Crystal, System, Functional, Remark, C_Q(²H) [MHz], EFG asymmetry parameter η
amorphous InGaZnO4 generated with a cooling rate of 270 K/ps, "H atom (neighbours Ga at 1.65 Å (which has 4 O), In at 2.19 Å (4 O), In at 2.28 Å (5 O); nearest O at 2.46 and 2.53 Å) at an O vacancy holding two H (charge +2; as one H on metal and a hydroxyl; the missing O was bonded to 2 In, 1 Ga and 1 Zn; nearest metals Ga at 1.7 Å, Zn at 2.2 Å, In at 2.3 Å, In at 2.3 Å and In at 3.7 Å)", DFT-r2SCAN, "such values missed their lab check, which had only other elements; a learned potential made the glass", 0.053, 0.23
amorphous In-Ga-Zn oxide (In:Ga:Zn = 1:2:1), "H atom (neighbours Ga at 1.67 Å (which has 4 O), Zn at 1.74 Å (4 O); nearest O at 2.39 and 2.41 Å) at interstitial H (charge -1; as H on metal; nearest metals Ga at 1.7 Å, Zn at 1.7 Å, Ga at 2.5 Å, Zn at 2.7 Å and Ga at 3.0 Å)", HSE06 on r2SCAN geometries, "such values missed their lab check, which had only other elements; a learned potential made the glass; usually not the lowest form at this charge; includes a lasting rearrangement of the glass", 0.053, 0.58
amorphous In-Zn oxide (In:Zn = 1:2), "H atom (neighbours Zn at 1.78 Å (which has 3 O), In at 1.93 Å (4 O), In at 2.17 Å (5 O); nearest O at 2.75 and 2.77 Å) at an O vacancy holding two H (charge 0; as two H on metals; the missing O was bonded to 2 In and 2 Zn; nearest metals Zn at 1.9 Å, In at 2.1 Å, In at 2.2 Å, Zn at 3.0 Å and Zn at 3.3 Å)", DFT-r2SCAN, "such values missed their lab check, which had only other elements; a learned potential made the glass", 0.041, 0.84
amorphous In-Zn-O with In:Zn = 1:3, "H atom (of a hydroxyl; nearest O at 0.985 and 1.86 Å; its O has Zn at 2.05 Å (which has 4 O), Zn at 2.06 Å (4 O), Zn at 2.08 Å (5 O)) at interstitial H (charge +1; as a hydroxyl; nearest metals Zn at 2.5 Å, Zn at 2.5 Å, Zn at 2.6 Å, Zn at 2.6 Å and Zn at 2.6 Å)", HSE06 on r2SCAN geometries, "such values missed their lab check, which had only other elements; a learned potential made the glass; includes a lasting rearrangement of the glass", 0.236, 0.07
amorphous indium gallium zinc oxide with an atomic ratio of In:Ga:Zn = 1:3:6, "H atom (of a hydroxyl; nearest O at 1.013 and 1.61 Å; its O has Ga at 2.01 Å (which has 4 O), Zn at 2.07 Å (4 O), In at 2.27 Å (5 O)) at interstitial H (charge +1; as a hydroxyl; nearest metals Ga at 2.4 Å, In at 2.6 Å, In at 2.6 Å, Zn at 2.7 Å and Zn at 2.9 Å)", HSE06 on r2SCAN geometries, "such values missed their lab check, which had only other elements; a learned potential made the glass", 0.163, 0.02
amorphous In-Ga-O with In:Ga = 1:1, "H atom (neighbours In at 1.79 Å (which has 4 O); nearest O at 2.71 and 2.72 Å) at an O vacancy holding one H (charge -1; as H on metal; the missing O was bonded to 3 In; nearest metals In at 1.7 Å, In at 1.9 Å, In at 2.4 Å, Ga at 3.4 Å and In at 3.4 Å)", LAK on r2SCAN geometries, "such values missed their lab check, which had only other elements; a learned potential made the glass; metals trap two of the electrons, and in HSE06 such forms are almost never as stable as charge +1", 0.050, 0.19
amorphous indium gallium zinc oxide with an atomic ratio of In:Ga:Zn = 2:1:1, "H atom (neighbours Ga at 1.63 Å (which has 3 O), Ga at 1.79 Å (4 O); nearest O at 2.41 and 2.48 Å) at an O vacancy holding one H (charge -1; as H on metal; the missing O was bonded to 2 Ga and 1 Zn; nearest metals Ga at 1.7 Å, Ga at 1.9 Å, Zn at 2.4 Å, Ga at 2.6 Å and Ga at 3.7 Å)", HSE06 on r2SCAN geometries, "such values missed their lab check, which had only other elements; a learned potential made the glass; the structure isn't a minimum in HSE06; metals trap two of the electrons, and in HSE06 such forms are almost never as stable as charge +1", 0.096, 0.07
amorphous In-Ga-Zn oxide (In:Ga:Zn = 1:1:2), "H atom (neighbours Ga at 1.65 Å (which has 3 O), Zn at 1.82 Å (3 O), In at 2.22 Å (5 O); nearest O at 2.62 and 2.66 Å) at an O vacancy holding one H (charge -1; as H on metal; the missing O was bonded to 1 In, 1 Ga and 2 Zn; nearest metals Zn at 2.0 Å, Ga at 2.0 Å, In at 2.1 Å, Zn at 2.3 Å and Zn at 3.4 Å)", LAK on r2SCAN geometries, "such values missed their lab check, which had only other elements; a learned potential made the glass; it may ionize in a larger cell; metals trap two of the electrons, and in HSE06 such forms are almost never as stable as charge +1", 0.063, 0.63
amorphous In-Zn-O with In:Zn = 2:1, "H atom (of a hydroxyl; nearest O at 0.976 and 1.90 Å; its O has In at 2.14 Å (which has 6 O), In at 2.17 Å (6 O)) at interstitial H (charge -1; as a hydroxyl; nearest metals In at 2.5 Å, In at 2.8 Å, In at 2.8 Å, In at 3.1 Å and In at 3.4 Å)", HSE06 on r2SCAN geometries, "such values missed their lab check, which had only other elements; a learned potential made the glass; metals trap two of the electrons, and in HSE06 such forms are almost never as stable as charge +1; includes a lasting rearrangement of the glass", 0.263, 0.05
amorphous indium gallium zinc oxide with an atomic ratio of In:Ga:Zn = 1:4:1, "H atom (neighbours Ga at 1.60 Å (which has 4 O), Ga at 2.09 Å (4 O); nearest O at 2.40 and 2.50 Å) at an O vacancy holding one H (charge +1; as H on metal; the missing O was bonded to 3 Ga; nearest metals Ga at 1.8 Å, Ga at 2.0 Å, Ga at 2.2 Å, Ga at 3.1 Å and Zn at 3.1 Å)", HSE06 on r2SCAN geometries, "such values missed their lab check, which had only other elements; a learned potential made the glass", 0.081, 0.09
amorphous In-Ga-Zn oxide (In:Ga:Zn = 5:1:3), "H atom (neighbours In at 2.00 Å (which has 5 O), In at 2.05 Å (5 O), In at 2.29 Å (5 O); nearest O at 2.45 and 2.50 Å) at interstitial H (charge -1; as H on metal; nearest metals In at 2.0 Å, In at 2.1 Å, In at 2.3 Å, Zn at 2.8 Å and Ga at 3.4 Å)", DFT-r2SCAN, "such values missed their lab check, which had only other elements; a learned potential made the glass; usually not the lowest form at this charge", 0.022, 0.81
amorphous indium gallium zinc oxide with an atomic ratio of In:Ga:Zn = 2:1:2, "H atom (neighbours Zn at 1.54 Å (which has 3 O), Zn at 1.94 Å (4 O); nearest O at 2.48 and 2.51 Å) at interstitial H (charge -1; as H on metal; nearest metals Zn at 1.5 Å, Zn at 1.9 Å, Zn at 2.3 Å, In at 2.7 Å and Zn at 3.3 Å)", LAK on r2SCAN geometries, "such values missed their lab check, which had only other elements; a learned potential made the glass; usually not the lowest form at this charge; includes a lasting rearrangement of the glass", 0.072, 0.21
amorphous indium gallium zinc oxide with an atomic ratio of In:Ga:Zn = 3:1:2, "H atom (neighbours Zn at 1.78 Å (which has 4 O), In at 1.96 Å (5 O), In at 2.10 Å (5 O); nearest O at 2.61 and 2.68 Å) at an O vacancy holding one H (charge +1; as H on metal; the missing O was bonded to 2 In, 1 Ga and 1 Zn; nearest metals Zn at 1.8 Å, In at 2.0 Å, In at 2.1 Å, Ga at 2.8 Å and Ga at 3.5 Å)", DFT-r2SCAN, "such values missed their lab check, which had only other elements; a learned potential made the glass; the sign means little, as η is near 1", 0.039, 1
amorphous In-Ga-Zn oxide (In:Ga:Zn = 5:1:6), "H atom (of a hydroxyl; nearest O at 0.971 and 2.41 Å; its O has Zn at 2.03 Å (which has 4 O), In at 2.25 Å (6 O), In at 2.33 Å (6 O)) at interstitial H (charge +1; as a hydroxyl; nearest metals Zn at 2.4 Å, Zn at 2.6 Å, In at 2.7 Å, In at 2.9 Å and Zn at 3.0 Å)", LAK on r2SCAN geometries, "such values missed their lab check, which had only other elements; a learned potential made the glass", 0.288, 0.03
amorphous In-Ga-Zn oxide (In:Ga:Zn = 3:1:1), "H atom (neighbours Zn at 1.64 Å (which has 3 O), In at 1.85 Å (5 O); nearest O at 2.36 and 2.66 Å) at an O vacancy holding one H (charge -1; as H on metal; the missing O was bonded to 2 In and 2 Zn; nearest metals Ga at 1.6 Å, In at 1.6 Å, Zn at 2.1 Å, Ga at 3.2 Å and Zn at 3.4 Å)", DFT-r2SCAN, "such values missed their lab check, which had only other elements; a learned potential made the glass; it may ionize in a larger cell; metals trap two of the electrons, and in HSE06 such forms are almost never as stable as charge +1", 0.089, 0.03
amorphous Ga2O3, "H atom (of a hydroxyl; nearest O at 0.968 and 2.30 Å; its O has Ga at 1.88 Å (which has 5 O), Ga at 2.08 Å (6 O)) at interstitial H (charge -1; as a hydroxyl; nearest metals Ga at 2.4 Å, Ga at 2.4 Å, Ga at 2.8 Å, Ga at 3.2 Å and Ga at 3.4 Å)", LAK on r2SCAN geometries, "such values missed their lab check, which had only other elements; a learned potential made the glass; metals trap two of the electrons, and in HSE06 such forms are almost never as stable as charge +1; includes a lasting rearrangement of the glass", 0.291, 0.09
amorphous indium gallium zinc oxide with an atomic ratio of In:Ga:Zn = 4:1:1, "H atom (of a hydroxyl; nearest O at 1.014 and 1.56 Å; its O has In at 2.10 Å (which has 5 O), In at 2.13 Å (5 O)) at interstitial H (charge -1; as a hydroxyl; nearest metals In at 2.4 Å, In at 2.4 Å, In at 2.5 Å, In at 2.9 Å and Ga at 3.0 Å)", DFT-r2SCAN, "such values missed their lab check, which had only other elements; a learned potential made the glass; metals trap two of the electrons, and in HSE06 such forms are almost never as stable as charge +1; includes a lasting rearrangement of the glass", 0.156, 0.11
amorphous indium gallium zinc oxide with an atomic ratio of In:Ga:Zn = 3:2:1, "H atom (neighbours Ga at 1.59 Å (which has 3 O), Zn at 1.94 Å (4 O); nearest O at 2.63 and 2.74 Å; H at 2.24 Å) at an O vacancy holding two H (charge 0; as two H on metals; the missing O was bonded to 2 In, 1 Ga and 1 Zn; nearest metals Zn at 1.9 Å, Ga at 2.1 Å, In at 2.5 Å, In at 3.1 Å and In at 3.6 Å)", LAK on r2SCAN geometries, "such values missed their lab check, which had only other elements; a learned potential made the glass", 0.081, 0.11
amorphous Ga-Zn oxide (Ga:Zn = 2:1), "H atom (of a hydroxyl; nearest O at 0.984 and 1.88 Å; its O has Zn at 1.94 Å (which has 4 O), Zn at 2.03 Å (3 O), Zn at 2.10 Å (4 O)) at interstitial H (charge -1; as a hydroxyl; nearest metals Zn at 2.6 Å, Zn at 2.6 Å, Zn at 2.6 Å, Zn at 2.7 Å and Zn at 2.7 Å)", HSE06 on r2SCAN geometries, "such values missed their lab check, which had only other elements; a learned potential made the glass; metals trap two of the electrons, and in HSE06 such forms are almost never as stable as charge +1; includes a lasting rearrangement of the glass", 0.236, 0.01
amorphous In-Ga-O with In:Ga = 3:1, "H atom (of a hydroxyl; nearest O at 0.966 and 2.40 Å; its O has Ga at 2.03 Å (which has 6 O), In at 2.29 Å (6 O), In at 2.32 Å (4 O)) at interstitial H (charge -1; as a hydroxyl; nearest metals In at 2.6 Å, Ga at 2.6 Å, In at 2.8 Å, In at 2.8 Å and In at 3.1 Å)", HSE06 on r2SCAN geometries, "such values missed their lab check, which had only other elements; a learned potential made the glass; it may ionize in a larger cell; metals trap two of the electrons, and in HSE06 such forms are almost never as stable as charge +1; includes a lasting rearrangement of the glass", 0.302, 0.01
amorphous indium gallium zinc oxide with an atomic ratio of In:Ga:Zn = 4:2:3, "H atom (neighbours In at 1.86 Å (which has 5 O), In at 2.12 Å (5 O); nearest O at 2.44 and 2.62 Å) at interstitial H (charge -1; as H on metal; nearest metals In at 1.9 Å, In at 2.1 Å, In at 3.0 Å, Zn at 3.3 Å and Ga at 3.6 Å)", DFT-r2SCAN, "such values missed their lab check, which had only other elements; a learned potential made the glass; usually not the lowest form at this charge", 0.033, 0.83
amorphous In-Ga-O with In:Ga = 2:1, "H atom (neighbours Ga at 1.81 Å (which has 5 O), In at 1.83 Å (4 O); nearest O at 2.46 and 2.52 Å) at interstitial H (charge -1; as H on metal; nearest metals Ga at 1.8 Å, In at 1.8 Å, In at 2.9 Å, Ga at 3.0 Å and Ga at 3.3 Å)", LAK on r2SCAN geometries, "such values missed their lab check, which had only other elements; a learned potential made the glass; usually not the lowest form at this charge", 0.070, 0.15
amorphous In-Ga-Zn oxide (In:Ga:Zn = 10:1:1), "H atom (neighbours In at 1.85 Å (which has 4 O), Zn at 1.87 Å (4 O), In at 2.34 Å (3 O); nearest O at 2.42 and 2.47 Å) at an O vacancy holding one H (charge -1; as H on metal; the missing O was bonded to 3 In and 1 Zn; nearest metals In at 1.7 Å, In at 2.0 Å, In at 2.3 Å, In at 3.5 Å and In at 3.9 Å)", HSE06 on r2SCAN geometries, "such values missed their lab check, which had only other elements; a learned potential made the glass; it may ionize in a larger cell; metals trap two of the electrons, and in HSE06 such forms are almost never as stable as charge +1", -0.038, 0.81
amorphous Ga-Zn oxide (Ga:Zn = 1:2), "H atom (neighbours Zn at 1.71 Å (which has 3 O), Zn at 1.72 Å (2 O); nearest O at 2.68 and 2.86 Å) at an O vacancy holding two H (charge 0; as two H on metals; the missing O was bonded to 1 Ga and 3 Zn; nearest metals Zn at 1.6 Å, Ga at 1.9 Å, Zn at 1.9 Å, Zn at 3.0 Å and Zn at 3.2 Å)", LAK on r2SCAN geometries, "such values missed their lab check, which had only other elements; a learned potential made the glass", 0.043, 0.76